Calculations on a Si atom (bonded to 3 Cl and Si, and to Si of the surface) of intact adsorbed Si2Cl6 on bare Si(100), with buckled dimers (p(2×2)) (coverage 0.85 per nm²) with r2SCAN+rVV10 (remark: at best metastable, as a reacted form is lower) yield a shortest Si-Cl bond distance of 2.08 Å, a Si-Cl bond length (max) of 2.26 Å, a Si-Si bond distance of 2.47 Å, a length of the Si–Si bond to the surface of 2.35 Å and a perpendicular height above the outermost heavy atom of the adsorbate-free substrate of 1.9 Å.
Calculations on a Si atom (bonded to 3 Cl and Si; one of 2 alike) of intact adsorbed Si2Cl6 on bare Rh(111) (coverage 1.01 per nm²) with r2SCAN+rVV10 (remark: at best metastable, as a reacted form is lower) yield a shortest Si-Cl bond distance of 2.06 Å, a Si-Cl bond length (max) of 2.07 Å, a Si-Si bond distance of 2.36 Å and a perpendicular height above the outermost heavy atom of the adsorbate-free substrate of 3.2 Å.